monoclinic hafnium oxide in P21/c, #14, P-on-Hf substitution, N↑ − N↓ equivalent to 1 μB at q = 0 and 0 μB at q = -1 by HISS (remark: one charge is never the lowest (negative U)) => offset ΔQ of the potential energy curve minima for charge states 0 and -1 2.19 amu^½ Å, largest atom displacement on changing charge state, 0/-1 0.14 Å
beta-silicon nitride, N self-interstitial, net spin moment: 1 μB for charge -2, 0 μB for charge -3, metastable defect configuration for charge -3 by DD-r2SCAN (remark: one charge is never the lowest (negative U)) => offset ΔQ of the potential energy curve minima for charge states -2 and -3 1.46 amu^½ Å, largest atom displacement on changing charge state, -2/-3 0.17 Å